We ran r2SCAN meta-GGA on VTiLa2O6 (P21/c) and found that its cell volume per atom is 12.2 Å³/atom. When ordered Mg0.5Cd0.5S (R32) is calculated with r2SCAN meta-GGA, the cell volume per atom is 29.5 Å³/atom. When Li4Ba2Cu11 (P-3m1) is calculated with r²SCAN+rVV10, the cell volume per atom is 19.4 Å³/atom. We ran r²SCAN+U on hafnium molybdate (P-31c) and found that its cell volume per atom is 16.1 Å³/atom.